[r2SCAN+SOC] orthorhombic Zn5Ag3 (space group #65): theoretical VBM–CBM gap = 0.00 eV
[HSE06 hybrid DFT] orthorhombic ordered GaAs0.5Sb0.5 (space group #31): theoretical VBM–CBM gap = 0.73 eV [experiment: GaAs0.5Sb0.5 (alloy, F-43m): band gap = 0.81 eV]
[rVV10] trigonal SnTi2Se6 (space group #164): mean atomic volume = 24.1 Å³/atom
[MACE-MPA-0 (machine-learned potential)] NbV2C2 (space group R-3m): mean atomic volume = 11.1 Å³/atom
[PET-MAD-S 1.6 (machine-learned potential)] monoclinic BiHg3ClI2 (space group #6): formation energy from the elements = -0.39 eV atom⁻¹
[r2SCAN meta-GGA] cubic AgNi4Sc (space group #216): density of states within about 0.2 eV of the Fermi energy = 1.046 states/eV per atom, VRH shear modulus G = 82.21 GPa, VRH Young's modulus = 212.0 GPa, C11 = 264.0 GPa, C12 = 119.5 GPa, C44 = 89.63 GPa
[r2SCAN meta-GGA] tetragonal PdTa2 (space group #140), using the Ta2Ni cell parameters: density of states within about 0.2 eV of the Fermi energy = 0.851 states/eV per atom, direction-averaged Drude plasma frequency = 4.060 eV, ab-plane unscreened plasma frequency = 3.617 eV, unscreened plasma frequency along c = 4.825 eV, bulk resistivity × MFP, directional mean = 10.75 10⁻¹⁶ Ω m², in-plane ρλ product = 12.29 10⁻¹⁶ Ω m²
[DFT (PBEsol)] triclinic Al7Pt (space group #2): theoretical VBM–CBM gap = 0.00 eV